Computed values

a-InGaZnO (In:Ga:Zn = 3:2:1), O atom (bonded to 3 In; 1.90 Å from the defect) at interstitial H (charge +1; as a hydroxyl; nearest metals Ga at 2.4 Å, In at 2.5 Å, In at 2.8 Å, In at 2.9 Å and In at 3.0 Å)
functional: r²SCAN
remark: such values missed their lab check; a learned potential made the glass
C_Q(¹⁷O): 3.61 MHz
asymmetry parameter η of the electric field gradient tensor: 0.38

CoSi2 [Fm-3m], cleavage through a sheet of Hf on Co sites in the (111) plane, fluorite-type structure, 2.05 Hf per nm² or 1 per 4 primitive cells of the plane, neutral cell, cut between atomic planes 1.53 Å apart, with Si outermost on both sides
functional: r²SCAN
unrelaxed separation energy at an opening displacement of 0.25 Å: 0.368 J m-2
unrelaxed separation energy at an opening displacement of 0.45 Å: 0.916 J m-2
unrelaxed separation energy at an opening displacement of 0.65 Å: 1.469 J m-2
unrelaxed separation energy at an opening displacement of 0.9 Å: 2.045 J m-2
unrelaxed separation energy at an opening displacement of 1.4 Å: 2.720 J m-2
unrelaxed separation energy at an opening displacement of 2.2 Å: 3.038 J m-2

RuSi [Pm$\bar{3}$m, #221], lithium diffusing by the vacancy mechanism, substitutional on the Ru site, paired with V_Ru
functional: optB86b-vdW on r2SCAN geometries
remark: the same calculation in r2SCAN missed its lab check; an upper bound; sensitive to the numerical settings
activation energy of diffusion at a fixed vacancy concentration: 3.50 eV

wurtzite GaN, magnesium on the gallium site paired with iron on the gallium site, charge -1, spin 5/2, about Cs symmetry, nucleus: Mg with 4 N at 2.03 to 2.05 Å, part of the defect, 3.16 Å from the atom with the most spin
functional: HSE06
spin-up minus spin-down electron count in the atom's Voronoi cell: 0.008 electrons
s-orbital spin population in the atom's PAW sphere: 0.001 electrons
p-orbital spin population in the atom's PAW sphere: 0.002 electrons
d-orbital spin population in the atom's PAW sphere: 0.001 electrons